DFT results

Within rev-vdW-DF2, orthorhombic SO₂Cl₂ (Fdd2) (under 4 GPa pressure) (remark: doubtful: it relaxed to a cell whose proportions differ from the given one's by over 8%) is found to have an electron effective mass m* of 1.03 m_e.
Within PBEsol, InCuAl2O4 (P-6m2) (remark: without LO-TO splitting) is found to have a highest-frequency Γ mode without LO–TO splitting of 783 cm⁻¹.
tetragonal Nb₄MnCrB₄ (P4/m) was studied in MACE-MPA-0 (machine-learned potential), where its formation energy equals -0.7 eV per atom.
Ag2Cu5 (R-3m) was studied in SevenNet-l3i5 (machine-learned potential), where its formation energy equals 0.1 eV per atom.
tetragonal TiPd₂ (I4/mmm) (uniaxially strained by +3% along [100], zero transverse strain) was studied in HSE06, where its density of electronic states g(E) within roughly 0.2 eV on either side of the Fermi level equals 0.421 states/eV per atom and its average Fermi velocity equals 4.781 10⁵ m/s.
rhombohedral Ca₂IrZnO₆ (R3) was studied in r2SCAN (remark: doubtful), where its electron effective mass m* equals 1.50 m_e.
Within MACE-MPA-0 (machine-learned potential), SrGeS3 (Pm-3m) is found to have an average volume per atom of 22 Å3/atom.
trigonal LuInPbCl₆ (P312) was studied in r2SCAN0, where its computed E_gap equals 5.6 eV.
Within EAM (force field), orthorhombic FeCo₄Cu₃ (Pmmm) is found to have a B_0 of 143 GPa.
cubic Au₃Ge (Pm-3m) was studied in rMS-RPBEl, where its average volume per atom equals 17 Å3/atom.
Within HSE06, tetragonal SmSF (P4/nmm) (under 4 GPa pressure) is found to have a total magnetic moment per atom of 1.7 μB/atom.
Within PBEsol, rhombohedral Pt₃Cu₄ (R3m) is found to have a density of electronic states g(E) within roughly 0.2 eV on either side of the Fermi level of 0.491 states/eV per atom.